DFT results

DFT-PBEsol run on ordered Cd0.5Hg0.5S0.25Te0.75 (#6) finished: lowest optical phonon frequency at Γ (imaginary shown as negative) = 21.35 1/cm
DFT-PBE run on Mg4HgTe5 (Imm2) finished: hole effective mass (harmonic mean over directions) = 0.535 m_e, arithmetic mean of the Voigt and Reuss shear moduli = 12.58 GPa, isotropic Young's modulus in the Voigt–Reuss–Hill (VRH) scheme = 33.61 GPa, Poisson's ratio νH in the Hill approximation = 0.336, speed of sound (longitudinal, polycrystalline) = 3.381 km s⁻¹
DFT-PBEsol run on Cl5IPb3, atomically thin sheet finished: calculated smallest valence-to-conduction band gap at the same k-point = 2.833 eV
DFT (r2SCAN) run on ordered NbAs0.25P0.75 (#5) (remark: doubtful) finished: mean density of states in a window of roughly ±0.2 eV centred on EF = 0.108 states/eV per atom